At the LAK on r2SCAN geometries level, Se-doped InGaZnO<sub>4</sub> (R3m, 11.1% of Ga sites substituted, 1.4×10²¹ cm⁻³) (crystal with Ga and Zn in separate layers, periodic array of neutral dopants, at the undoped r2SCAN lattice, site symmetry m, no spin-orbit coupling) (remark: not checked against measurements; another form is close in energy, and other methods may prefer it) shows a mean energy of the majority-spin Se p level in the conduction band (above the valence band edge) of 4.50 eV, a bottom of the majority-spin Se p level in the conduction band (above the valence band edge) of 4.30 eV, a top of the majority-spin Se p level in the conduction band (above the valence band edge) of 4.75 eV, a filling of the majority-spin Se p level in the conduction band of 0.0 % and a share on Se of the majority-spin Se p level in the conduction band of 35 %.